## Rb₂MnBr₄ (#139)
r2SCAN+U+rVV10 results
site magnetic moment (max.): 4.51 μB
saturation magnetic polarisation J_s: 0.00 T
magnetic energy difference ΔE = E_other − E_FM (lowest-energy other order): -29 meV per magnetic atom

## Ni2MnF6 (P-421m)
r2SCAN+U results
maximum altermagnetic spin splitting: 0.21 eV
average altermagnetic spin splitting: 0.056 eV
energy of the lowest non-altermagnetic order relative to the lowest altermagnetic order: 0.9 meV per magnetic atom

## Zr₂AsSe₂ (#166)
r2SCAN+rVV10 results
volumetric mass density: 5.92 g/cc
energy above the lowest-energy combination of other phases: 19 meV/atom
atomization energy per atom: 5.55 eV atom⁻¹
Fermi-level density of states: 0.35 per eV per atom

## TlHgBr₃ (#63)
the RPA on the volume (on PBEsol's orbitals) results
volume in the random-phase approximation: 30.10 Å³ per atom

## Na₂PbTiO₄ (#5), spin polarization neglected
r²SCAN results
volumetric mass density: 4.96 g/cc
atomization energy per atom: 4.88 eV atom⁻¹

## Th₆Si₂P (#140)
r²SCAN results
volumetric mass density: 10.13 g/cc
energy above the lowest-energy combination of other phases: 74 meV/atom
atomization energy per atom: 6.07 eV atom⁻¹
Fermi-level density of states: 0.59 per eV per atom

## Pa₃Pt₂Si₄ (#189)
r²SCAN results
net magnetization: 0.00 μB/atom

## TeOF₂ (#29)
r2SCAN+D4 results
volumetric mass density: 4.66 g/cc
energy above the lowest-energy combination of other phases: 66 meV/atom